formula  symmetry  case  method  density of states within about 0.2 eV of the Fermi level [states/eV per atom]
LaRhNiSi2  I-4m2  -  r²SCAN  0.864
La2PtGa  P21/m  (010)-oriented surface, 6.5 Å film  HSE  0.827